{"formula": "sodium permanganate", "sg": "P2_1/c", "xc": "GGA-PBEsol", "enthalpy of formation [eV atom⁻¹]": -1.49}
{"formula": "BaO6Br2(010) slab", "sg": "C2/c", "case": "film thickness 8.1 Å", "xc": "optPBE-vdW", "remark": "doubtful: it includes the strain energy of another functional's geometry", "surface energy σ [J/m2]": 0.41}
{"formula": "Hg3ZnSe4", "sg": "I-42m", "case": "(100) surface, 12.0 Å film", "xc": "r2SCAN meta-GGA", "ionization potential [eV]": 6.19}
{"formula": "strontium mononitride", "sg": "C2/m", "xc": "HSE06 hybrid DFT", "theoretical E_g [eV]": 0.00}